Computed values

C at the Σ11 (113)[1-10] symmetric tilt grain boundary in fcc Cu, interstitial, 4.72 solute atoms/nm² / r²SCAN + Landauer transport (remark: this method missed its lab check on pure metals' clean boundaries) / increase in resistance-area product over the clean boundary 0.465 fΩ m² / specific resistance 0.530 fΩ m² / average electron reflection coefficient 37.5 % / G/A (Landauer) 0.7079 ×10¹⁵ S/m²
Si-doped Σ5 (310)[001] symmetric tilt grain boundary in fcc Rh, sitting substitutionally on Rh positions, solute excess counted as 4.38 solute atoms per nm² / LAK + Landauer transport (remark: the same calculation in r2SCAN missed its lab check on pure metals' clean boundaries; may not be converged) / increase in resistance-area product over the clean boundary 0.11 fΩ m² / specific resistance 0.613 fΩ m² / average electron reflection coefficient 59.3 % / G/A (Landauer) 0.9684 ×10¹⁵ S/m²
substitutional Mn on the Ni site at the Σ5(310)[001] symmetric tilt grain boundary of CsCl-type NiAl, with 1.29 solute atoms per square nanometre / LDA + Landauer transport (remark: the same calculation in r2SCAN missed its lab check on pure metals' clean boundaries; what a magnetic solute adds depends strongly on the functional; may not be converged) / increase in resistance-area product over the clean boundary 0.173 fΩ m² / specific resistance 0.722 fΩ m² / average electron reflection coefficient 42.1 % / G/A (Landauer) 0.5836 ×10¹⁵ S/m²
S at the Σ7(321)[-111] symmetric tilt GB in bcc Mo, interstitial, 1.08 solute atoms/nm² / r²SCAN + Landauer transport (remark: this method missed its lab check on pure metals' clean boundaries; may not be converged) / increase in resistance-area product over the clean boundary 0.037 fΩ m² / specific resistance 0.803 fΩ m² / average electron reflection coefficient 48.9 % / G/A (Landauer) 0.6088 ×10¹⁵ S/m²
Ru-substituted (Al site) asymmetric 52.2° Σ75 (3 -4 0)/(2 -11 10) boundary in RuAl (CsCl type), 3.0 antisite defects per nm², lowest-energy structure found / PBEsol + Landauer transport (remark: the same calculation in r2SCAN missed its lab check on pure metals' clean boundaries; includes any change in the boundary's own structure; without spin, though a magnetic state lies lower) / increase in resistance-area product over the clean boundary 0.211 fΩ m²
interstitial O in a bcc W Σ27 (1 -4 1)/(-11 -4 5) asymmetric GB with 35.4° misorientation, number 1 of 88 candidate sites, most stable first, ranked by a machine-learned force field, solute areal density 0.78 nm⁻² / r²SCAN + Landauer transport (remark: this method missed its lab check on pure metals' clean boundaries) / increase in resistance-area product over the clean boundary 0.083 fΩ m² / specific resistance 1.54 fΩ m² / mean electron reflection probability for incidence from the (1 -4 1) grain 57.3 % / mean electron reflection probability for incidence from the (-11 -4 5) grain 56.3 % / G/A (Landauer) 0.3699 ×10¹⁵ S/m²
C_i at the asymmetric 31° (-5 -3 4)/(-3 2 1) GB in θ-CuAl2, number 31 of 95 candidate sites, most stable first, ranked by a machine-learned force field, solute areal density 0.91 nm⁻² / LAK + Landauer transport (remark: the same calculation in r2SCAN missed its lab check on pure metals' clean boundaries) / increase in resistance-area product over the clean boundary 0.142 fΩ m² / specific resistance 1.18 fΩ m² / mean electron reflection probability for incidence from the (-5 -3 4) grain 52.9 % / mean electron reflection probability for incidence from the (-3 2 1) grain 51.5 % / G/A (Landauer) 0.4440 ×10¹⁵ S/m²
P substituting for Si at the (131) twin boundary in C54 TiSi2, coverage of 1.37 solute atoms per nm², with c the longest axis and a the shortest / PBEsol + Landauer transport (remark: the same calculation in r2SCAN missed its lab check on pure metals' clean boundaries; may not be converged) / increase in resistance-area product over the clean boundary -0.020 fΩ m² / specific resistance 1.90 fΩ m² / average electron reflection coefficient 54.2 % / G/A (Landauer) 0.2854 ×10¹⁵ S/m²
S at the asymmetric 35.4° grain boundary (1 -4 1)/(-11 -4 5) (Σ27) in L12 Al3Sc, lowest arrangement found, 1.88 solute atoms per nm² / LAK + Landauer transport (remark: the same calculation in r2SCAN missed its lab check on pure metals' clean boundaries; the solute changed the boundary's structure; a lower structure may exist) / increase in resistance-area product over the clean boundary 0.27 fΩ m² / specific resistance 2.05 fΩ m² / mean electron reflection probability for incidence from the (1 -4 1) grain 54.5 % / mean electron reflection probability for incidence from the (-11 -4 5) grain 53.4 % / G/A (Landauer) 0.2624 ×10¹⁵ S/m²
Ta at the (11-21)[1-100] symmetric tilt grain boundary in hcp Ru, substituting for Ru, 1.19 solute atoms per nm² / LAK + Landauer transport (remark: the same calculation in r2SCAN missed its lab check on pure metals' clean boundaries; may not be converged) / increase in resistance-area product over the clean boundary 0.064 fΩ m² / specific resistance 0.462 fΩ m² / average electron reflection coefficient 42.0 % / G/A (Landauer) 0.9099 ×10¹⁵ S/m²
substitutional W (Si site) at the (110) twin boundary of NiSi in the MnP structure, with 2.94 solute atoms per square nanometre / r²SCAN + Landauer transport (remark: this method missed its lab check on pure metals' clean boundaries; may not be converged) / increase in resistance-area product over the clean boundary 0.79 fΩ m² / specific resistance 1.96 fΩ m² / average electron reflection coefficient 54.2 % / G/A (Landauer) 0.2772 ×10¹⁵ S/m²
interstitial F at the Σ3 (112)[1-10] symmetric tilt grain boundary in fluorite CoSi2, with 2.89 solute atoms per square nanometre / PBEsol + Landauer transport (remark: the same calculation in r2SCAN missed its lab check on pure metals' clean boundaries; may not be converged) / increase in resistance-area product over the clean boundary 1.09 fΩ m² / specific resistance 2.70 fΩ m² / average electron reflection coefficient 68.8 % / G/A (Landauer) 0.2551 ×10¹⁵ S/m²
S-substituted (112)[1-10] STGB (Mo site) of C11b MoSi2, with 1.22 solute atoms per square nanometre / LAK + Landauer transport (remark: the same calculation in r2SCAN missed its lab check on pure metals' clean boundaries; may not be converged; sensitive to the cell, as the crystal has few channels) / increase in resistance-area product over the clean boundary 8.3 fΩ m² / specific resistance 24.7 fΩ m² / average electron reflection coefficient 74.1 % / G/A (Landauer) 0.03005 ×10¹⁵ S/m²